Calculated properties

Task: estimate the r²SCAN+rVV10 result for a Janus monolayer of SnS-type Ge2SSe with the GeS half above and the GeSe half below (relaxed from a polar start) (remark: not checked against measurements; another form is lower than the polar one).
Answer: shortest Ge–S interatomic distance for Ge with 5 neighbours 2.40 angstrom, longest Ge–S bond length (5-fold coordinated Ge) 3.56 angstrom, shortest Ge–Se interatomic distance for Ge with 5 neighbours 2.53 angstrom and longest Ge–Se bond length (5-fold coordinated Ge) 3.42 angstrom